- (110) MgTaN₂ surface (P4/mmm), 10.9 Å thick film: PBEsol specific surface energy 1.3 J/m²
- spinel Cu₂GeO₄ (I4₁/amd): PBEsol calculated band gap 0.0 eV